First-principles data

Crystal; System; Method; Remark; Result
the gas-phase silylation CoCl2 + SiH2Cl2 → Co(SiHCl2)Cl + HCl; -; ωB97M-V//ωB97X-D3(BJ); "not checked against measurements; a ground state's spin is unsure; an atom bridges the metal and another atom in the product"; "298 K reaction enthalpy 142.2 kJ mol⁻¹; reaction Gibbs energy Δ_rG at 100 °C and 1 bar 137.4 kJ mol⁻¹; reaction Gibbs energy Δ_rG at 200 °C and 1 bar 136.2 kJ mol⁻¹; reaction Gibbs energy Δ_rG at 300 °C and 1 bar 134.9 kJ mol⁻¹; reaction Gibbs energy Δ_rG at 400 °C and 1 bar 133.5 kJ mol⁻¹"
the gas-phase ligand exchange HfH(CH3O)3 + BH3 → HfH2(CH3O)2 + BH2OCH3; -; PBE0-D3(BJ)//ωB97X-D3(BJ); not checked against measurements; 298 K reaction enthalpy 25.5 kJ mol⁻¹
the gas-phase ligand exchange Pt(CH3)2F4 + Al(CH3)3 → Pt(CH3)3F3 + Al(CH3)2F; -; PBE0-D3(BJ)//ωB97X-D3(BJ); "not checked against measurements; a species has a lower, rearranged form"; 298 K reaction enthalpy -222.9 kJ mol⁻¹
AlH(CH3)Cl + HCl → AlHCl2 + CH4 (gas-phase protonolysis); -; CCSD(T)//ωB97X-D3(BJ); -; 298 K reaction enthalpy -154.8 kJ mol⁻¹
the gas-phase protolysis PtF6 + CH3OH → Pt(CH3O)F5 + HF; -; r2SCAN-D4//ωB97X-D3(BJ); "the same calculation in ωB97M-V missed its lab check on transition metals' reaction enthalpies; a species has a lower, rearranged form; strong spin-orbit coupling is left out"; 298 K reaction enthalpy -124.3 kJ mol⁻¹
the gas-phase reaction MoH2Cp2 + SiH(NH2)3 → MoH3Cp + Si(NH2)3(cyclo[CHCHCHCHCH]); "second reactant: a molecular model of a hydride on nitride; surface modeled: silicon nitride"; PBE0-D3(BJ)//ωB97X-D3(BJ); not checked against measurements; 298 K reaction enthalpy 300.2 kJ mol⁻¹
protolysis of Al(CH3CH(CH3)O)(CH3)2 by CH3OH in the gas phase, giving Al(CH3O)(CH3)2 and CH3CH(CH3)OH; -; r2SCAN-D4//ωB97X-D3(BJ); -; 298 K reaction enthalpy 0.7 kJ mol⁻¹
gas-phase CH3OH activation by MoBr4 through oxidative addition to yield MoH(CH3O)Br4; -; PBE0-D3(BJ)//ωB97X-D3(BJ); the same calculation in ωB97M-V missed its lab check on transition metals' reaction enthalpies; 298 K reaction enthalpy 101.9 kJ mol⁻¹
gas-phase abstraction W((CH3)3CN)2(N(CH3)2)2 + CH3 → W((CH3)3CN)2(CH3NCH2)(N(CH3)2) + CH4; -; r2SCAN-D4//ωB97X-D3(BJ); the same calculation in ωB97M-V missed its lab check on transition metals' reaction enthalpies; 298 K reaction enthalpy -64.8 kJ mol⁻¹
bimolecular gas-phase O-transfer step from RhH(PF3)3 + N2O to RhH(O)(PF3)3 + N2; -; PW6B95-D3(BJ)//ωB97X-D3(BJ); "the same calculation in ωB97M-V missed its lab check on transition metals' reaction enthalpies; a species has a lower, rearranged form; a species is a high-lying triplet, not what would really form"; 298 K reaction enthalpy 21.3 kJ mol⁻¹
gas-phase ligand exchange SiH2Br2 + SiH4 → SiH3Br + SiH3Br; -; CCSD(T)//ωB97X-D3(BJ); not checked against measurements; 298 K reaction enthalpy 3.5 kJ mol⁻¹
ZrCl4 + CH3SH → Zr(CH3S)Cl3 + HCl (gas-phase protonolysis); -; r2SCAN-D4//ωB97X-D3(BJ); the same calculation in ωB97M-V missed its lab check on transition metals' reaction enthalpies; 298 K reaction enthalpy 60.2 kJ mol⁻¹
gas-phase Rh(hfac)(CO)2 + HCOOH ⟶ Rh(HCOO)(CO)2 + Hhfac; Hhfac: hexafluoroacetylacetone (enol), hfac: hexafluoroacetylacetonate; r2SCAN-D4//ωB97X-D3(BJ); the same calculation in ωB97M-V missed its lab check on transition metals' reaction enthalpies; 298 K reaction enthalpy 50.7 kJ mol⁻¹
WCl6 + HBr → WBrCl5 + HCl (gas-phase protonolysis); -; CCSD(T)//ωB97X-D3(BJ); the same calculation in ωB97M-V missed its lab check on transition metals' reaction enthalpies; 298 K reaction enthalpy -2.8 kJ mol⁻¹
gas-phase abstraction Cu(P(CH3)3)(acac) + CH3 → Cu(CH3C(O)CHC(CH2)O)(P(CH3)3) + CH4; acac: acetylacetonate; r2SCAN-D4//ωB97X-D3(BJ); the same calculation in ωB97M-V missed its lab check on transition metals' reaction enthalpies; 298 K reaction enthalpy -48.5 kJ mol⁻¹
silylation channel of the gas-phase RuOF4 + SiHCl3 reaction leading to RuO(SiCl3)F3 + HF; -; r2SCAN-D4//ωB97X-D3(BJ); "not checked against measurements; a species has a lower, rearranged form"; 298 K reaction enthalpy -62.8 kJ mol⁻¹